{"compound": "Sn₅Ge₄Si₃", "space_group": "Cm", "system": "neutral Si-on-Sn antisite (next to 1 Ge, 1 Si and 2 Sn), 36-atom supercell, elemental reference states", "method": "OFR2", "remark": "doubtful: it includes the strain energy of another functional's geometry", "ΔE_f [eV]": -0.2}
{"compound": "Ir₄YGe₆", "space_group": "I4̄2m", "system": "neutral Ge vacancy defect (site 1 of 2), 33-atom supercell, elemental reference states", "method": "GGA-PBEsol", "remark": "doubtful", "ΔE_f [eV]": 0.9}
{"compound": "Ge₃Si₅", "space_group": "P4̄m2", "system": "neutral Ge vacancy defect (site 2 of 2), Ge-rich case, periodic cell with 32 atoms", "method": "PET-OMAD-S (machine-learned potential)", "ΔE_f [eV]": 3.1}
{"compound": "(112̄0)-oriented NaKTeBr₆ surface", "space_group": "P312", "system": "11.0 Å thick film", "method": "GGA-PBEsol", "ionization potential [eV]": 6.1}